According to PBE, cubic perovskite caesium cadmium fluoride [Pm-3m] (applied [001]–[110] shear of +1.2%) has a calculated smallest direct gap of 4.141 eV.

At the LDA level, normal spinel magnesium orthostannate (pressurized to 10 GPa) shows a calculated smallest direct gap of 2.780 eV.

According to HSE06+D3(BJ), RbKAl2Cl8 [Cmmm] has a calculated smallest direct gap of 5.098 eV.

At the HSE06@PBE level, LiF [Fm-3m] shows a calculated smallest direct gap of 11.42 eV. Measurements on LiF (Fm-3m) find a band gap of 13.6 eV (direct).